Computed values

- 3C-SiC (space group F-43m), Al–B complex (Al<sub>Si</sub>–B<sub>Si</sub>), 3C polytype, charge -1, spin 1/2, about Cs symmetry, nucleus: Si with 4 C at 1.88 to 1.90 Å, 1.89 Å from the atom with the most spin, mean of 2 alike: HSE06 hybrid DFT (remark: the isotropic part lacks core polarization) ²⁹Si Fermi contact term 21.7 MHz, A<sub>dip</sub>(²⁹Si) (A∥ = A<sub>iso</sub> + 2A_dip) -0.75 MHz